Calculated properties

* CaRh3Sn2 (#183): r²SCAN+rVV10+SOC N(E) within ~0.4 eV of EF 0.488 states/eV per atom
* Ru3Co3Ge2Si4 (Amm2), neutral Co vacancy (site 2 of 3), 36-atom cell: r²SCAN N(E) within ~0.4 eV of EF 0.314 states/eV per atom, spin polarization near the Fermi level 31.15 %, total spin magnetic moment of the cell 5.658 μ_B, largest local magnetic moment (spin contribution) 1.119 μ_B
* tistarite (titanium sesquioxide), point defect Sc_Ti, 1 out of 16: r²SCAN N(E) within ~0.4 eV of EF 0.437 states/eV per atom
* La3Pd (#63), neutral point defect La_Pd, 24-atom simulation cell: HSE N(E) within ~0.4 eV of EF 1.027 states/eV per atom
* silicon monotelluride (#164): r²SCAN+rVV10 N(E) within ~0.4 eV of EF 0.211 states/eV per atom
* Y8PtGe3Te4 (#166): GGA-PBEsol N(E) within ~0.4 eV of EF 0.419 states/eV per atom
* RhCo2Ir6 (#71): GGA-PBEsol (remark: doubtful) N(E) within ~0.4 eV of EF 1.179 states/eV per atom, largest local magnetic moment (spin contribution) 0.598 μ_B, mixing enthalpy with respect to I4/mmm RhCo8 and I4/mmm RhIr8 -0.517 meV per atom
* HfIr4Al3 (#123), neutral point defect V_Hf, 32-atom simulation cell: r²SCAN N(E) within ~0.4 eV of EF 0.267 states/eV per atom